When TiTaNb₂ (space group Fm3̄m) (at the lattice parameters of TiTaMo₂) is calculated with GGA-PBEsol, the mean NN distance is 2.737 angstrom and the average distance from the Nb site to its 8 nearest neighbors is 2.737 angstrom.
When Al₂SnS (space group I4̄2d) is calculated with DFT-LDA, the elastic stiffness coefficient c33 is 87.69 GPa, the elastic stiffness coefficient c44 is 37.34 GPa, the ν (Hill average) is 0.289, the longitudinal sound velocity v_l (polycrystalline) is 5.191 km/s, the transverse sound velocity v_t of the polycrystalline aggregate is 2.826 km/s and the Debye temperature from elastic constants is 326.4 K.
When In₅Sb₃Se₃ (space group Pmm2) is calculated with PET-MAD-S 1.6 (machine-learned potential), the lowest ω_opt(Γ) (< 0 if imaginary) is 26.44 cm-1.
We ran GGA-PBEsol on WPd4 (space group R-3m) and found that its calculated VBM–CBM gap is 0.0 eV.
We ran CAM-B3LYP on KTbS₂ (space group R3̄m) and found that its maximum atom-resolved spin moment is 5.894 μB.
We ran GGA-PBEsol on V₂Pt₃ (space group I4/mmm) and found that its elastic stiffness coefficient c33 is 439.8 GPa, its elastic stiffness coefficient c44 is 139.1 GPa, its ν (Hill average) is 0.282, its longitudinal sound velocity v_l (polycrystalline) is 5.270 km/s, its transverse sound velocity v_t of the polycrystalline aggregate is 2.904 km/s and its Debye temperature from elastic constants is 399.6 K.
We ran r2SCAN meta-GGA on BeSe (beryllium selenide) (space group P4₂/mnm) (ε_[001] = -2%, uniaxial) and found that its avg. transverse strain ε_T is 0.517 %.
When Co2Fe3 (space group C2/m) (-2.4% biaxial strain in the (001) plane) is calculated with HSE06 hybrid DFT, the density of states within about 0.2 eV of the Fermi energy is 0.277 states/eV per atom, the spin polarization near E_F is -21.45 %, the maximum atom-resolved spin moment is 3.195 μB, the strain energy is 4.925 meV/atom and the average in-plane normal stress (+ tensile, − compressive) is -5.142 GPa.
We ran GGA-PBEsol on HgMg₃Se₄ (space group P4̄3m) and found that its bulk elastic modulus is 48 GPa.
When Ta₂Nb₂AsN₃ (space group Pmm2) (+0.8% isotropic strain within the (001) plane) is calculated with r2SCAN meta-GGA, the calculated VBM–CBM gap is 0.3 eV.
When HfNbRuZn (space group I4/mmm) (applied [001]–[110] shear of +2.25%) is calculated with GGA-PBEsol, the lowest ω_opt(Γ) (< 0 if imaginary) is 95.76 cm-1.
When HfAgGa₂ (space group P4/mmm) is calculated with MACE-MPA-0 (machine-learned potential), the lowest ω_opt(Γ) (< 0 if imaginary) is 84.75 cm-1.
We ran r²SCAN+rVV10 on PbHgSSe (space group P6₃mc) (under 1 GPa) and found that its calculated VBM–CBM gap is 0.7 eV.
When PtCu3 (space group Pmmm) is calculated with r2SCAN meta-GGA (remark: without LO-TO splitting), the top zone-centre optical mode is 237 cm-1.
We ran PET-OMAD-S (machine-learned potential) on CdZn3S3Se (space group P3m1) and found that its VRH shear modulus G is 26.59 GPa, its Hill-averaged Young's modulus is 70.51 GPa, its elastic stiffness coefficient c11 is 103.1 GPa, its elastic stiffness coefficient c12 is 51.33 GPa, its elastic stiffness coefficient c13 is 43.35 GPa and its elastic stiffness coefficient c33 is 125.2 GPa.
We ran BEEF-vdW on Cd3SSe2 (space group Immm) and found that its cell volume per atom is 23 Å^3/atom.
When CsLaIn₂I₆ (space group R3) (-0.8% isotropic strain within the (0001) plane) is calculated with GGA-PBEsol, the cell volume per atom is 48 Å^3/atom.
We ran r2SCAN meta-GGA on InGa3P3Sb (space group R3m) (+1% biaxial strain in the (0001) plane) and found that its cell volume per atom is 24 Å^3/atom.
When Mg₂PdIn (space group P4/mmm) is calculated with GGA-PBEsol, the E_f is -0.4 eV atom⁻¹.
We ran DFT-LDA on NbRhCo₄ (space group F4̄3m) and found that its density of states within about 0.2 eV of the Fermi energy is 1.815 states/eV per atom, its spin polarization near E_F is -53.07 % and its maximum atom-resolved spin moment is 1.061 μB.
We ran r²SCAN+D3(BJ)-ATM on Cs₄Cu₃Ag (space group Pmm2) (-1% isotropic strain within the (001) plane) and found that its strain energy is 0.543 meV/atom and its average in-plane normal stress (+ tensile, − compressive) is -0.224 GPa.
When LiAgPb₂Br₆ (space group R3) is calculated with PBE0-1/3, the calculated minimum direct band gap is 5.310 eV.
When TiTaNbRh (space group F-43m) (on the lattice of TiTaMoRh) is calculated with HSE06 hybrid DFT (remark: doubtful), the average v_F is 3.416 10⁵ m/s.
We ran r2SCAN meta-GGA on BaSrCdB₂O₆ (space group Cm) and found that its E_f is -2.7 eV atom⁻¹.
We ran r²SCAN+D3(BJ) on Ba₂MgCl₆ (space group P6̄2m) and found that its E_f is -2.6 eV atom⁻¹.
We ran HISS on Hf₂ZrS₄Se₂ (space group P3m1) and found that its calculated minimum direct band gap is 2.465 eV.
When TiTaMo₂ (space group Pmmm) is calculated with HSE06 hybrid DFT, the E_f is 0.0 eV atom⁻¹.
We ran HSE06 hybrid DFT on Rb₃InH₆ (space group Fm3̄m) (at the lattice parameters of Rb₃RhH₆) and found that its calculated VBM–CBM gap is 3.2 eV.
When In₂Au₂Sn (space group P3̄m1) is calculated with MACE-MPA-0 (machine-learned potential) (remark: without LO-TO splitting), the top zone-centre optical mode is 121 cm-1.
We ran rVV10 on WTe₂ (tungsten ditelluride) (space group R3m) and found that its cell volume per atom is 27 Å^3/atom.
We ran r2SCAN meta-GGA on HfNiSi4 (space group R-3m) and found that its volumetric mass density is 6.290 g/cm³, its mean NN distance is 2.370 angstrom, its lattice constant a is 3.687 angstrom, its c-axis length is 23.52 angstrom and its average distance from the Hf site to its 8 nearest neighbors is 2.743 angstrom.
We ran HSE06 hybrid DFT on Bi₂O₂S (bismuth oxysulfide) (space group P3̄m1) (+2% isotropic strain within the (0001) plane) and found that its out-of-plane strain ε_⊥ for the (0001) orientation is -1.960 %.